Ag (Fm-3m, #225), free-standing (111) slab, 1.19 nm thick,, 5 atomic planes, ordered array of 6.9 O adatoms per nm² on the upper surface by RPBE on rescaled r²SCAN geometries (remark: not checked against measurements) → adsorption energy per O atom (against ½ O2, negative if bound, without zero-point energy) 0.22 eV
NbAs (I41md, #109), free-standing (100) slab, 0.69 nm thick,, 4 atomic planes, ordered array of 2.4 O adatoms per nm² on the upper surface by PBEsol on rescaled r²SCAN geometries (remark: not checked against measurements) → adsorption energy per O atom (against ½ O2, negative if bound, without zero-point energy) -5.33 eV
Au (Fm-3m, #225), free-standing (111) slab, 1.19 nm thick,, 5 atomic planes, ordered array of 6.8 O adatoms per nm² on the upper surface by DFT (r2SCAN) (remark: not checked against measurements; partly reconstructed from the ideal cut; the adsorbed layer is unstable against desorbing as molecules) → adsorption energy per O atom (against ½ O2, negative if bound, without zero-point energy) 0.21 eV
TaAs (I41md), free-standing 0.59 nm thick (001) film, 4 atomic layers, unlike faces with the top one Ta-terminated, with 8.4 O atoms/nm² adsorbed in an ordered layer on the top face by DFT (r2SCAN) (remark: not checked against measurements; for the clean film: magnetic here, unlike the bulk, perhaps spuriously) → adsorption energy per O atom (against ½ O2, negative if bound, without zero-point energy) -4.94 eV